Formula	Case	Functional	Remark	Energy of the substitutional Mn above the most stable state of Mn there [eV]	Energy of the pair of substitutional Mn and a vacancy on Ru sites above the most stable state of Mn there [eV]	Energy of the Mn interstitial or interstitialcy above the most stable state of Mn there [eV]
Mn diffusion along the Ru(0001)/Ti-terminated TiN(111) coincidence interface	commensurate 16:13 interface supercell, rotated 13.9°, TiN strained 0.3%/0.3%	DFT-r2SCAN	this method missed its lab check; an idealized interface	0.00	1.54	3.87